Simulation summary

OFR2 gives a neutral interstitial H atom (Hᵢ) in ScInTe₂ (space group #160) (relative to the pure elements, supercell of 28 atoms) (remark: doubtful: it includes the strain energy of another functional's geometry) an energy of formation of 0.4 eV. rev-vdW-DF2 gives a Ta-for-Hf substitution (TaHf) (site 1 of 2) in Hf₂TiNbSi₈ (space group #6) (on 1 of 4 sublattice sites) (remark: doubtful: it includes the strain energy of another functional's geometry) a substitution energy E_sub of 1.1 eV. TASK predicts that the (1 1 1) surface plane of Li₂PtH₆ (space group #225) (t_film = 11.4 Å) has an ionization energy of 6.6 eV. DFT (r2SCAN) predicts that In₂AlAs₃ (space group #4) has a computed maximum gap around the Fermi energy of 0.830 eV and a computed energy separation between the highest filled and lowest empty states of 0.830 eV. DFT (PBEsol) predicts that a Sb-for-Nb substitution (SbNb) (3-fold site) in Ba₅Nb₄O₁₅ (space group #164) (on 1 of 4 sublattice sites) has a substitution energy E_sub of 5.3 eV. HSEsol gives the (1 0 0) surface plane of RbMgMnCl₆ (space group #5) (t_film = 13.0 Å) a magnetic moment of 0.4 μB per atom. HSE03 gives the (1 0 0) surface plane of SrCu₂SiS₄ (space group #121) (t_film = 12.3 Å) an ionization energy of 5.5 eV. LAK predicts that a neutral Mg vacancy (VMg) (site 2 of 5) in CaMg₁₄Hf (space group #123) (32-atom host supercell) has a density of states within about 0.4 eV of the Fermi energy of 0.527 states/eV per atom.